According to r2SCAN, Y2CuAl3 (R-3m, no. 166) (spin-orbit: if heavy) has a logarithmic average phonon frequency ω_log in r2SCAN, including any spin-orbit correction of 18.5 meV, a r2SCAN London penetration depth λL in the clean limit, including any SOC correction of 50 nm, a clean-limit coherence length (r2SCAN, with any SOC correction) of 2813 nm and a r2SCAN λ⟨ω²⟩ with spin-orbit correction where applied of 177 meV².
At the r2SCAN level, Ti2AlB2 (P-6m2, no. 187) (spin-orbit: if heavy) shows a logarithmic average phonon frequency ω_log in r2SCAN, including any spin-orbit correction of 33.9 meV, a r2SCAN λ⟨ω²⟩ with spin-orbit correction where applied of 309 meV² and a depairing critical current density in the clean limit of 0.00 MA/cm².
According to r2SCAN, Sc4Se3S (R-3m) (spin-orbit: if heavy) has a logarithmic average phonon frequency ω_log in r2SCAN, including any spin-orbit correction of 14.6 meV, a r2SCAN London penetration depth λL in the clean limit, including any SOC correction of 68 nm, a clean-limit coherence length (r2SCAN, with any SOC correction) of 125 nm, a relative spread of the superconducting gap over the Fermi surface (r2SCAN, with any SOC correction) of 58 % and a r2SCAN λ⟨ω²⟩ with spin-orbit correction where applied of 198 meV².
At the r2SCAN level, ScTi2N2 (R-3m, no. 166) (spin-orbit: if heavy) shows a logarithmic average phonon frequency ω_log in r2SCAN, including any spin-orbit correction of 32.3 meV, a r2SCAN London penetration depth λL in the clean limit, including any SOC correction of 73 nm, a clean-limit coherence length (r2SCAN, with any SOC correction) of 714 nm and a r2SCAN λ⟨ω²⟩ with spin-orbit correction where applied of 600 meV².